ThCr2Si2-type Co2NdP2 / r²SCAN / bare plasma frequency ωpl 4.37 eV / square root of the mean-square Fermi velocity 5.42 ×10⁵ m/s / resistivity–mean free path product (ρλ) 14.5 ×10⁻¹⁶ Ω m² / minimum plasma energy ħω_p 3.98 eV / ħω_p (max) 5.05 eV / resistivity scaling figure of merit ρλ for the best axis 11.2 ×10⁻¹⁶ Ω m²
tetragonal RhNiBaAs2 (space group I-4m2) / r²SCAN / bare plasma frequency ωpl 4.27 eV / square root of the mean-square Fermi velocity 4.29 ×10⁵ m/s / resistivity–mean free path product (ρλ) 12.4 ×10⁻¹⁶ Ω m² / minimum plasma energy ħω_p 3.10 eV / ħω_p (max) 4.74 eV / resistivity scaling figure of merit ρλ for the best axis 9.73 ×10⁻¹⁶ Ω m²
Mg2CuAu4 (space group I4/mmm) / r²SCAN / bare plasma frequency ωpl 6.40 eV / square root of the mean-square Fermi velocity 10.6 ×10⁵ m/s / resistivity–mean free path product (ρλ) 13.6 ×10⁻¹⁶ Ω m² / minimum plasma energy ħω_p 6.06 eV / ħω_p (max) 6.56 eV / resistivity scaling figure of merit ρλ for the best axis 13.0 ×10⁻¹⁶ Ω m²
LaNi2As2 (space group P4/nmm) / r²SCAN / bare plasma frequency ωpl 3.61 eV / square root of the mean-square Fermi velocity 4.76 ×10⁵ m/s / resistivity–mean free path product (ρλ) 18.9 ×10⁻¹⁶ Ω m² / minimum plasma energy ħω_p 2.62 eV / ħω_p (max) 4.02 eV / resistivity scaling figure of merit ρλ for the best axis 15.0 ×10⁻¹⁶ Ω m²
tetragonal Rh9MnTa2 (space group P4/mmm) / r²SCAN / bare plasma frequency ωpl 4.96 eV / square root of the mean-square Fermi velocity 4.33 ×10⁵ m/s / resistivity–mean free path product (ρλ) 9.57 ×10⁻¹⁶ Ω m² / minimum plasma energy ħω_p 4.31 eV / ħω_p (max) 5.26 eV / resistivity scaling figure of merit ρλ for the best axis 8.48 ×10⁻¹⁶ Ω m²
Sc2Mg2Hf3 (space group Cmmm) / r²SCAN / bare plasma frequency ωpl 2.92 eV / square root of the mean-square Fermi velocity 2.64 ×10⁵ m/s / resistivity–mean free path product (ρλ) 18.0 ×10⁻¹⁶ Ω m² / minimum plasma energy ħω_p 1.98 eV / ħω_p (max) 3.52 eV / resistivity scaling figure of merit ρλ for the best axis 12.7 ×10⁻¹⁶ Ω m²
Ni2ZnP (space group Pnma) / r²SCAN / bare plasma frequency ωpl 3.08 eV / square root of the mean-square Fermi velocity 4.16 ×10⁵ m/s / resistivity–mean free path product (ρλ) 22.8 ×10⁻¹⁶ Ω m² / minimum plasma energy ħω_p 2.72 eV / ħω_p (max) 3.43 eV / resistivity scaling figure of merit ρλ for the best axis 18.7 ×10⁻¹⁶ Ω m²
tetragonal BiSn4Mg5 (space group P4/mmm) / r²SCAN / bare plasma frequency ωpl 8.66 eV / square root of the mean-square Fermi velocity 13.2 ×10⁵ m/s / resistivity–mean free path product (ρλ) 9.19 ×10⁻¹⁶ Ω m² / minimum plasma energy ħω_p 6.20 eV / ħω_p (max) 9.66 eV / resistivity scaling figure of merit ρλ for the best axis 7.77 ×10⁻¹⁶ Ω m²
tetragonal In5FeTi (space group P4/mmm) / r²SCAN / bare plasma frequency ωpl 2.82 eV / square root of the mean-square Fermi velocity 3.64 ×10⁵ m/s / resistivity–mean free path product (ρλ) 23.8 ×10⁻¹⁶ Ω m² / minimum plasma energy ħω_p 2.63 eV / ħω_p (max) 3.15 eV / resistivity scaling figure of merit ρλ for the best axis 20.3 ×10⁻¹⁶ Ω m²
LaNbGe (space group P4/nmm) / r²SCAN / bare plasma frequency ωpl 3.41 eV / square root of the mean-square Fermi velocity 4.72 ×10⁵ m/s / resistivity–mean free path product (ρλ) 22.1 ×10⁻¹⁶ Ω m² / minimum plasma energy ħω_p 1.72 eV / ħω_p (max) 3.99 eV / resistivity scaling figure of merit ρλ for the best axis 16.2 ×10⁻¹⁶ Ω m²
tetragonal Pt6NbTi (space group P4/mmm) / r²SCAN / bare plasma frequency ωpl 2.94 eV / square root of the mean-square Fermi velocity 2.58 ×10⁵ m/s / resistivity–mean free path product (ρλ) 16.6 ×10⁻¹⁶ Ω m² / minimum plasma energy ħω_p 2.87 eV / ħω_p (max) 2.98 eV / resistivity scaling figure of merit ρλ for the best axis 16.6 ×10⁻¹⁶ Ω m²
orthorhombic ZnIrSr (space group Imma) / r²SCAN / bare plasma frequency ωpl 3.32 eV / square root of the mean-square Fermi velocity 3.89 ×10⁵ m/s / resistivity–mean free path product (ρλ) 19.3 ×10⁻¹⁶ Ω m² / minimum plasma energy ħω_p 3.22 eV / ħω_p (max) 3.51 eV / resistivity scaling figure of merit ρλ for the best axis 18.0 ×10⁻¹⁶ Ω m²